{"compound": "hcp cadmium", "space_group": "P6₃/mmc, #194", "method": "HSE", "remark": "without LO-TO splitting", "highest Γ-point phonon frequency [1/cm]": 103}